DFT results

Calculations on a 2D form of CaMgSbI (space group R-3m) (1 layer) with r²SCAN+D3(BJ)-ATM+SOC yield a CBM depth below vacuum of 3.54 eV.